Calculated properties

crystal & symmetry & system & theory & remark & result \\
\hline
NiSi2 & Fm-3m & randomly placed Si vacancies, 5.8 per 100 lattice sites, or 9% of the Si sites & PBEsol & - & typical Ni–Ni NN distance 3.72 Å; typical separation of Ni from its nearest Si neighbour 2.28 Å; typical Si–Si NN distance 2.65 Å \\
Ni2Al3 & P-3m1 & antisite disorder, long-range order parameter 0.90, where 1 is ordered and 0 random & PBEsol & - & typical Ni–Ni NN distance 2.68 Å; typical separation of Ni from its nearest Al neighbour 2.40 Å; typical Al–Al NN distance 2.68 Å \\
nickel monoaluminide (NiAl) & Pm-3m, No. 221 & randomly located nickel vacancy defects (V_Ni), c = 11.8/100 per lattice site, or 24% relative to Ni sites only & PBEsol & - & typical Ni–Ni NN distance 2.76 Å; typical separation of Ni from its nearest Al neighbour 2.43 Å; typical Al–Al NN distance 2.74 Å \\
Al$_3$Ni & Pnma, No. 62 & anti-site disordering, chemical long-range order 0.00 on a scale from 0 for random to 1 for ordered & PBEsol & the lattice partly rebuilt itself on relaxing; a cell changed shape, which a film might not allow & typical Ni–Ni NN distance 2.62 Å; typical separation of Ni from its nearest Al neighbour 2.37 Å; typical Al–Al NN distance 2.66 Å \\